[r²SCAN with semicore states] amorphous In-Zn mixed oxide with a molar In-to-Zn ratio of 1:1, O atom (bonded to 3 In and 1 Zn at 1.98 to 2.48 Å), pristine, quenched model 7 (remark: such values missed their lab check; a learned potential made the glass): oxygen-17 quadrupolar coupling C_Q = -1.48 MHz
[r2SCAN meta-GGA] amorphous In-Zn oxide (In:Zn = 1:2), O atom (bonded to 1 In and 3 Zn; 3.19 Å from the defect) at an O vacancy holding one H (charge -1; as H on metal; the missing O was bonded to 4 Zn; nearest metals Zn at 1.7 Å, Zn at 1.7 Å, Zn at 1.9 Å, Zn at 2.3 Å and Zn at 3.2 Å) (remark: such values missed their lab check; a learned potential made the glass; it may ionize in a larger cell; metals trap two of the electrons, and in HSE06 such forms are almost never as stable as charge +1): oxygen-17 quadrupolar coupling C_Q = -1.85 MHz, EFG asymmetry parameter η = 0.30
[HSE06 on r²SCAN geometries] amorphous In-Ga-Zn oxide (In:Ga:Zn = 3:2:1), O atom (bonded to 3 In and 1 Ga; 2.65 Å from the defect) at interstitial H (charge -1; as H on metal; nearest metals Ga at 1.6 Å, Ga at 2.9 Å, In at 3.0 Å, Zn at 3.5 Å and Ga at 3.5 Å) (remark: such values missed their lab check; a learned potential made the glass; usually not the lowest form at this charge): oxygen-17 quadrupolar coupling C_Q = -1.61 MHz
[r2SCAN meta-GGA] amorphous In-Zn mixed oxide with a molar In-to-Zn ratio of 2:1, O atom (bonded to 4 In; 3.53 Å from the defect) at an O vacancy (charge +2; the missing O was bonded to 3 In; nearest metals In at 2.0 Å, In at 2.0 Å, In at 2.2 Å, In at 3.4 Å and In at 3.4 Å) (remark: such values missed their lab check; a learned potential made the glass; the sign means little, as η is near 1): oxygen-17 quadrupolar coupling C_Q = 1.88 MHz, EFG asymmetry parameter η = 0.99
[LAK on r²SCAN geometries] amorphous Ga-Zn mixed oxide with a molar Ga-to-Zn ratio of 1:2, O atom (bonded to 1 Ga and 3 Zn at 1.92 to 2.06 Å), pristine, quenched model 3 (remark: such values missed their lab check; a learned potential made the glass): oxygen-17 quadrupolar coupling C_Q = -1.98 MHz
[LAK on r²SCAN geometries] glassy In2O3, O atom (bonded to 4 In at 2.15 to 2.28 Å), pristine, quenched model 6 (remark: such values missed their lab check; a learned potential made the glass): oxygen-17 quadrupolar coupling C_Q = 2.09 MHz
[r2SCAN meta-GGA] a-In–Ga–Zn–O with cation ratio In:Ga:Zn = 1:2:1, O atom (neighbours Ga at 1.79 Å (which has 3 O), Ga at 1.87 Å (4 O), Zn at 2.01 Å (4 O); 3.62 Å from the defect) at an O vacancy (charge +2; the missing O was bonded to 1 In, 1 Ga and 1 Zn; nearest metals In at 2.1 Å, Zn at 2.3 Å, Ga at 2.6 Å, Ga at 3.7 Å and Ga at 3.9 Å) (remark: such values missed their lab check; a learned potential made the glass): oxygen-17 quadrupolar coupling C_Q = 5.58 MHz, EFG asymmetry parameter η = 0.77
[HSE06 on r²SCAN geometries] amorphous In-Ga-Zn oxide (In:Ga:Zn = 1:1:2), O atom (bonded to 3 In and 1 Zn; 2.78 Å from the defect) at an O vacancy (charge +2; the missing O was bonded to 2 In and 2 Zn; nearest metals Zn at 2.3 Å, In at 2.3 Å, In at 2.3 Å, Zn at 2.8 Å and Zn at 3.2 Å) (remark: such values missed their lab check; a learned potential made the glass): oxygen-17 quadrupolar coupling C_Q = 0.70 MHz
[LAK on r²SCAN geometries] amorphous In-Ga-Zn oxide (In:Ga:Zn = 10:1:1), O atom (bonded to 3 In and 1 Ga; 3.93 Å from the defect) at an O vacancy with one H 2.6 Å away (charge -1; as H on metal; the missing O was bonded to 3 In; the metals nearest to the vacant site are In at 1.9 Å, In at 2.2 Å, In at 2.3 Å, In at 2.9 Å and Zn at 3.2 Å) (remark: such values missed their lab check; a learned potential made the glass; it may ionize in a larger cell; metals trap two of the electrons, and in HSE06 such forms are almost never as stable as charge +1): oxygen-17 quadrupolar coupling C_Q = 1.62 MHz
[HSE06 on r²SCAN geometries] amorphous Ga-Zn mixed oxide with a molar Ga-to-Zn ratio of 1:5, O atom (bonded to 1 Ga and 3 Zn; 2.55 Å from the defect) at an O vacancy with one H 2.6 Å away (charge -1; as H on metal; the missing O was bonded to 1 Ga and 2 Zn; the metals nearest to the vacant site are Zn at 1.4 Å, Zn at 1.5 Å, Zn at 1.8 Å, Ga at 2.5 Å and Zn at 2.9 Å) (remark: such values missed their lab check; a learned potential made the glass; it may ionize in a larger cell; metals trap two of the electrons, and in HSE06 such forms are almost never as stable as charge +1): oxygen-17 quadrupolar coupling C_Q = -3.16 MHz
[LAK on r²SCAN geometries] amorphous In-Ga oxide (In:Ga = 1:5), O atom (bonded to 2 In and 2 Ga; 3.15 Å from the defect) at an O vacancy (charge +2; the missing O was bonded to 3 Ga; nearest metals Ga at 1.7 Å, Ga at 2.1 Å, Ga at 2.2 Å, Ga at 2.5 Å and Ga at 3.3 Å) (remark: such values missed their lab check; a learned potential made the glass): oxygen-17 quadrupolar coupling C_Q = 1.78 MHz
[HSE06 on r²SCAN geometries] a-In–Ga–Zn–O with cation ratio In:Ga:Zn = 1:1:4, O atom (bonded to 1 Ga and 2 Zn; 2.65 Å from the defect) at an O vacancy holding one H (charge +1; as H on metal; the missing O was bonded to 2 In and 2 Zn; nearest metals In at 1.9 Å, Zn at 2.0 Å, Zn at 2.2 Å, In at 3.0 Å and Ga at 3.0 Å) (remark: such values missed their lab check; a learned potential made the glass): oxygen-17 quadrupolar coupling C_Q = 4.58 MHz